Calculated properties

Hg₂GaC (space group P2₁/c, no. 14)
functional: r2SCAN
heat of formation: 0.05 eV per atom

CsTaW₂N₆ (space group I4₁/amd, no. 141)
functional: r2SCAN
heat of formation: -0.70 eV per atom

Be2BPN4 (space group Pmn21)
functional: HSE06
heat of formation: -1.10 eV per atom

delta-gallium monoselenide (space group P6₃mc, no. 186)
functional: r2SCAN+rVV10
heat of formation: -0.68 eV per atom
experiment: GaSe (phase not stated): formation enthalpy = -38.5 kcal/mol (298 K)

ZnPt3O6 (space group Cmmm)
functional: r2SCAN+U
heat of formation: -0.94 eV per atom

Mg₁₀N (space group P3̄m1, no. 164)
functional: r2SCAN
heat of formation: -0.17 eV per atom

lead molybdenum oxide (space group P2₁/c, no. 14)
functional: r2SCAN+U
heat of formation: -1.83 eV per atom
experiment: PbMoO4 (tetragonal, I41/a): formation enthalpy = -1053.1 kJ/mol (298 K)

MgBe₇Te₈ (space group F4̄3m, no. 216)
functional: r2SCAN+rVV10
heat of formation: -0.48 eV per atom